DFT results

An As_Sn center in O4SnSr2 in P4_2/ncm, tetragonal (1 out of 4) was studied in HSE06 (remark: doubtful), where its M_tot per cell equals 0.500 μ_B and its max. atomic spin moment m_s equals 0.125 μ_B. Within GGA-PBEsol, an As_Ge center in C3GeSi4 in Amm2, orthorhombic (1 out of 4) is found to have a mean density of states in a window of roughly ±0.4 eV centred on E_F of 0.108 states/eV per atom. Within r²SCAN, the (10-10) surface plane of P2YZr in R-3m, rhombohedral (d_slab = 7.7 Å) is found to have a surface formation energy of 2.01 J/m^2. Within r²SCAN+D3(BJ), an As_Se center (next to 1 Bi and 2 Sb) in Bi3Sb3Se2Te7 in Cm, monoclinic (1 out of 6) is found to have a ΔE_sub of 0.95 eV. Within HSE06, the (100) surface plane of La2PdRh2 in Immm, orthorhombic (d_slab = 6.9 Å) (remark: doubtful: it includes the strain energy of another functional's geometry) is found to have a surface formation energy of 1.16 J/m^2. Within GGA-PBEsol, Zr substituting for W in VWCr2 in P4/mmm (1 in 8) (remark: doubtful: the average over energy may be far from the value at the Fermi level itself, and can even change the other way) is found to have a mean density of states in a window of roughly ±0.4 eV centred on E_F of 0.698 states/eV per atom. Within optB88-vdW, a H_i⁰ center in As2Nb5Si in C2/c, monoclinic (32-atom simulation cell, with respect to the elemental phases) (remark: doubtful: it includes the strain energy of another functional's geometry) is found to have a formation energy of 0.20 eV. A V_Al⁰ center (site 5 of 7) in Al3Co in P-1, triclinic (periodic cell with 32 atoms) was studied in GGA-PBEsol, where its mean density of states in a window of roughly ±0.4 eV centred on E_F equals 0.386 states/eV per atom. The (10-10) surface plane of AlO3Si in P-31m, trigonal (d_slab = 8.2 Å) was studied in r²SCAN, where its ionization potential equals 6.11 eV. Within PBEsol+DMFT, CGaV2 MAX phase is found to have a maximum long-time d-shell magnetic moment in the paramagnetic phase of 0.147 μ_B and a maximum short-time (τ = 0) d-shell moment of 1.794 μ_B. Within HISS, a Mn_Ni center (next to 9 Ni and 3 Si) in Ni5Si in P-62m, hexagonal (1 out of 30) is found to have a mean density of states in a window of roughly ±0.4 eV centred on E_F of 0.236 states/eV per atom, a spin polarisation near the Fermi level of -2.29 % and a max. atomic spin moment m_s of 4.007 μ_B. A two-dimensional (2D) nanosheet of S2Se4Zr3 in C2/m, monoclinic (2-layer stack) was studied in rVV10 (remark: doubtful), where its electron effective mass m* equals 0.43 m₀.